Calculated properties

Within vdW-DF-cx, the point defect O_i^{0} in IrWHf2O8 (Cmmm) (supercell size: 24 atoms) is found to have a computed widest band gap in the vicinity of the Fermi level of 0.887 eV and a computed gap between the highest occupied and lowest unoccupied levels of 0.887 eV.
Within PBEsol, the point defect Cu_Mg in TiHf2Mg2 (I4/mmm) (sublattice concentration 1/10) is found to have a substitution energy of 0.19 eV.